First-principles data

At the rev-vdW-DF2 level, Ti(N(CH3)2)2NCl adsorbed on N/Ti-terminated TiN(100) (remark: this method missed its lab check) shows a formation energy relative to Ti(s), CH4(g), NH3(g), HCl(g) and H2(g) of -1.58 eV. According to B2GP-PLYP-D3(BJ)//ωB97X-D3(BJ), gaseous LuO (name: lutetium monoxide) (remark: not checked against measurements) has a vertical IP of 6.79 eV, an IP_ad of 6.82 eV, a VEA of 1.43 eV, an adiabatic electron affinity of 1.52 eV and a vertical detachment energy of the anion of 1.51 eV. According to HSE06 on r2SCAN+rVV10 geometries, lanthanum- and aluminum-doped Pca2_1 ZrO2 with the two dopants on 6.25% and 6.25% of the cation sites respectively and 3.12% of the O sites vacant for charge compensation (zero external stress, single Zr28La2Al2O62 SQS cell, concerted ferroelectric switching via tetragonal geometry) (remark: not checked against measurements; the polar phase is strongly distorted; the reversed state isn't stable) has a barrier to reach the tetragonal phase of 0.4 meV per formula unit. At the PBEsol on HSE06 geometries level, F_{O}–H_{i} in sapphire (aluminium oxide) (charge -1, spin 1/2, about C1 symmetry, nucleus: F with 2 Al at 1.82 to 1.95 Å and 1 H at 2.00 Å, part of the defect, 2.87 Å from the atom with the most spin) (remark: this charge is never the stable one) shows a Voronoi spin population of the atom of 0.065 electrons. According to B3LYP-D4/C-PCM, the first reaction intermediate formed when HF breaks the Si-Sn bond of SiH3-SnH3 (a model cluster for SiGeSn) in water (3 further explicit waters, etchant at 1 mol/L, associative path; at this point: adduct) has a Si–Sn distance to the leaving group of 2.811 angstrom, an interatomic distance between Si and F in the new bond of 1.821 angstrom and a bond angle between the newly attached and departing groups of 180 degrees. At the CCSD(T)//ωB97X-D3(BJ) level, the gas-phase dissociative ionization e⁻ + AlMeI → AlMe + I⁺ + 2 e⁻ (remark: not checked against measurements) shows a thermodynamic threshold energy at 0 K of 12.32 eV. According to PBEsol (partly with r2SCAN force constants) + T-matrix and Boltzmann transport, an Er_{Al} center in 2H-aluminium nitride (defect charge q = 0, n_def = 1 × 10^20 cm^-3, orientation-averaged) (remark: the same calculation in r2SCAN missed its lab check) has a LTC at 300 K with a 20 nm boundary MFP of 28.1 W m⁻¹ K⁻¹, a LTC at 300 K with a 100 nm boundary MFP of 56.2 W m⁻¹ K⁻¹ and a LTC at 300 K with a 1000 nm boundary MFP of 80.1 W m⁻¹ K⁻¹. At the ωB97X-D3(BJ) level, the reactant complex of the gas-phase reaction Ru(cyclo[CHCHCHCHN])(EtCp) + Si(OH)(OSiH3)3 → Ru(EtCp)(OH) + Si(OSiH3)3(cyclo[NCHCHCHCH]) (singlet; second reactant: a molecular model of a lone silanol; surface modeled: silica) shows a r(Si–N) for the bond made in the reaction of 3.63 angstrom and a Mayer bond order of the new Si–N bond made by the reaction of 0.00. At the r2SCAN+rVV10 level, GaN(0001), with OH on three in four of the top Ga atoms and H2O on the rest, after adsorbing 3.8 HCl per nm² (1.05 nm² cell) (remark: a rebuilt layer, which a real surface needn't reach; from a provisional projection; the polar slab has an unscreened field; the starting surface has a lower form) shows a mean Cl-Ga ICOHP for added chlorine bonded to 1 Ga of -6.87 eV and a mean chlorine–gallium bond order (ICOBI) for added chlorine bound to 1 Ga of 0.87. According to r2SCAN, polar orthorhombic (Pca21) Hf0.5Zr0.5O2 with In on 12.5% of the cation sites and compensating vacancies on 3.12% of the O sites (stress-free, one quasi-random Hf14Zr14In4O62 cell, single domain, axis 1 the long one and 3 along the polarization as counted from fluorite) (remark: not checked against measurements) has a C11 of 306 GPa, a C22 of 378 GPa, a C33 of 385 GPa, a C23 of 131 GPa, a C13 of 97 GPa and a C12 of 126 GPa. According to ωB97M-V//r2SCAN+rVV10, (tert-butyl)phosphine adsorbed on (110) face of silicon in which every outermost atom carries one hydrogen atom (1.25 nm² supercell) (remark: not checked against measurements) has a molecular E_ads, negative for exothermic adsorption of -0.37 eV. According to CCSD(T)//ωB97X-D3(BJ), cleavage of the GaCl(PH3)–Cl bond in gas-phase GaCl2(PH3) (remark: not checked against measurements) has a 0 K bond dissociation energy of 2.28 eV.